Computed values

Crystal	Theory	Valence band discontinuity ΔE_v (positive if higher in Ba2PCl) [eV]	Conduction band discontinuity ΔE_c (positive if higher in Ba2PCl) [eV]
Ba2PCl(0001) deposited on Li2S(111)	r2SCAN+rVV10 with HSE06 band edges	1.03	-1.48